O2Si (P6222), +1.5% (10-10) biaxial strain, out-of-plane dimension fixed by Tersoff (force field) → energy relative to the unstrained structure 5.107 meV per atom, average in-plane normal stress (+ tensile, − compressive) 3.730 GPa
HgS2Se2SiZn (P-4), (110) in-plane biaxial strain of -3% by MACE-MPA-0 (machine-learned potential) → energy relative to the unstrained structure 10.25 meV per atom, average in-plane normal stress (+ tensile, − compressive) -2.296 GPa
CuIn2LiTe4 (I-4), (001) in-plane biaxial strain of +1% by PET-MAD-S 1.6 (machine-learned potential) → energy relative to the unstrained structure 0.756 meV per atom, average in-plane normal stress (+ tensile, − compressive) 0.382 GPa
tetradymite-type Sb2SeTe2, +2.25% (0001) biaxial strain, out-of-plane dimension fixed by MACE-MPA-0+D3(BJ) (machine-learned potential) → energy relative to the unstrained structure 8.132 meV per atom, average in-plane normal stress (+ tensile, − compressive) 1.846 GPa
CSi3 (R3m), +2.4% (0001) biaxial strain, out-of-plane dimension fixed by MEAM (force field) → energy relative to the unstrained structure 14.66 meV per atom, average in-plane normal stress (+ tensile, − compressive) 6.117 GPa
Sn3Si (P3m1), -2% biaxial strain in the (0001) plane by SCAN (remark: doubtful: the cell isn't fully relaxed) → energy relative to the unstrained structure 9.777 meV per atom, average in-plane normal stress (+ tensile, − compressive) -2.564 GPa
FH4N phase I, (0001) in-plane biaxial strain of +1% by DFT-LDA → energy relative to the unstrained structure 0.236 meV per atom, average in-plane normal stress (+ tensile, − compressive) 0.402 GPa
B2 MgLa (Pm-3m), -3% biaxial strain in the (001) plane, other dimensions held by PET-OMAD-S (machine-learned potential) → energy relative to the unstrained structure 11.79 meV per atom, average in-plane normal stress (+ tensile, − compressive) -2.200 GPa
GeSi2Sn (P3m1), +1.5% [11-20] uniaxial strain by PET-OMAD-S (machine-learned potential) → energy relative to the unstrained structure 1.477 meV per atom, tension-positive uniaxial stress 1.321 GPa
Ni3AgCu2Sn2 (Cmmm), +1.6% biaxial strain in the (100) plane by PET-OMat-S (machine-learned potential) → energy relative to the unstrained structure 2.503 meV per atom, average in-plane normal stress (+ tensile, − compressive) 1.712 GPa
Si2Sn (I4/mmm), (110) in-plane biaxial strain of -2.25% by GGA-PBEsol (remark: doubtful) → energy relative to the unstrained structure 10.78 meV per atom
CdI2-type HfSe2, (0001) in-plane biaxial strain of +1% by DFT-LDA → energy relative to the unstrained structure 2.196 meV per atom, average in-plane normal stress (+ tensile, − compressive) 1.479 GPa
TaW6 (I4/mmm), (001) in-plane biaxial strain of +1.5% by PET-MAD-S 1.6 (machine-learned potential) → energy relative to the unstrained structure 8.791 meV per atom, average in-plane normal stress (+ tensile, − compressive) 5.689 GPa
CdTe2Zn (R3m), (0001) in-plane biaxial strain of +2.25% by bond-order (force field) → energy relative to the unstrained structure 8.344 meV per atom, average in-plane normal stress (+ tensile, − compressive) 1.851 GPa
delafossite CuInO2, (11-20) in-plane biaxial strain of -0.8% by PBEsol+D3 → energy relative to the unstrained structure 1.419 meV per atom, average in-plane normal stress (+ tensile, − compressive) -2.082 GPa
O3SrTi (Imma), (001) in-plane biaxial strain of -0.8% by GGA-PBE → energy relative to the unstrained structure 1.810 meV per atom, average in-plane normal stress (+ tensile, − compressive) -2.737 GPa